Simulation summary

Formula  Space group  Theory  Theoretical VBM–CBM gap [eV]
L12 TaRh3  Pm-3m  BLYP  0.00